{"compound": "rubidium tin tribromide (RbSnBr3)", "space_group": "Pm-3m, cubic", "method": "PBE", "modulus of rigidity (Hill average) [GPa]": 8.08, "Young's modulus E in the Hill approximation [GPa]": 21.30, "single-crystal elastic constant C11 [GPa]": 44.59, "single-crystal elastic constant C12 [GPa]": 7.05, "single-crystal elastic constant C44 [GPa]": 4.22}
{"compound": "tetragonal BaTiO3", "space_group": "P4mm", "system": "+1% uniaxial strain along [001]", "method": "WC", "remark": "doubtful", "orientationally averaged effective hole mass (harmonic average) [m₀]": 1.270}
{"compound": "BaPbZr2O6", "space_group": "P4/mmm, tetragonal", "method": "PBE0@PBE", "calculated bandgap energy [eV]": 5.34}
{"compound": "rock-salt rubidium bromide", "space_group": "Fm-3m, cubic", "method": "PW91+SOC", "orientationally averaged effective hole mass (harmonic average) [m₀]": 1.387}
{"compound": "ordered Zr0.5Ti0.5Ge", "space_group": "Amm2, orthorhombic", "system": "(001) biaxial strain, ε = +1%", "method": "LDA", "average volume per atom [Å^3/atom]": 16.8}
{"compound": "silicon(IV) oxide (SiO2)", "space_group": "P6_222, hexagonal", "system": "(0001) biaxial strain, ε = +1%", "method": "PBE", "out-of-plane strain normal to (0001) [%]": -1.200}
{"compound": "AlB2-type yttrium diboride", "system": "uniaxial strain ε = -3% along [11-20]", "experimental value": "unstrained YB2 (P6/mmm): band gap = 0 eV (metallic, no gap)", "method": "r2SCAN", "calculated bandgap energy [eV]": 0.00}
{"compound": "HfWCAl", "space_group": "R3m, rhombohedral", "method": "PBE", "density of electronic states g(E) within roughly 0.2 eV on either side of the Fermi level [states/eV per atom]": 0.448, "average band velocity magnitude at EF [10⁵ m/s]": 4.045}